First-principles data

With r2SCAN, we obtain for monoclinic HgTl2PbBr4 (#12) a formation enthalpy of -0.97 eV per atom.

Calculations on orthorhombic TaMo3S8 (#44) with PET-MAD-S 1.6 (machine-learned potential) (remark: doubtful: it includes the strain energy of another functional's geometry) yield a formation enthalpy of -1.06 eV per atom.

With PBEsol, we obtain for rhombohedral TaWCo3Cu (#160) a formation enthalpy of -0.02 eV per atom.

With PBEsol, we obtain for LaRhIn4Si2 (P4/mmm) a formation enthalpy of -0.36 eV per atom.

With HSE06, we obtain for rhombohedral Ag8In3Au (#160) a formation enthalpy of 0.05 eV per atom.

With HSE06, we obtain for trigonal ordered ReTiS1.5Te2.5 (#156) (remark: doubtful: it includes the strain energy of another functional's geometry) a formation enthalpy of -0.44 eV per atom.

With r2SCAN, we obtain for monoclinic BaAl4Se7 (#15) a formation enthalpy of -1.25 eV per atom.

With r2SCAN, we obtain for Pt5CuP (P4/mmm) a formation enthalpy of -0.28 eV per atom.

With optB86b-vdW, we obtain for trigonal Ta2TiSiC4 (#156) a formation enthalpy of -0.07 eV per atom.

With PET-OMat-S (machine-learned potential), we obtain for monoclinic ordered Sn0.3Si0.7 (#8) a formation enthalpy of 0.12 eV per atom.

Calculations on Mo2Sb3 (R-3c) with PBEsol yield a formation enthalpy of 0.21 eV per atom.

With r2SCAN, we obtain for monoclinic BiSbSi2O7 (#5) a formation enthalpy of -2.25 eV per atom.

With HSE06, we obtain for orthorhombic MgIrSn2 (#63) (remark: doubtful: it includes the strain energy of another functional's geometry) a formation enthalpy of -0.43 eV per atom.

With PBEsol, we obtain for orthorhombic HfRh5 (#65) a formation enthalpy of -0.45 eV per atom.

With HSE06, we obtain for hexagonal NiZn2Al (#194) (remark: doubtful: it includes the strain energy of another functional's geometry) a formation enthalpy of -0.30 eV per atom.

With SevenNet-0 (machine-learned potential), we obtain for trigonal TiRu2MoN4 (#164) a formation enthalpy of -0.21 eV per atom.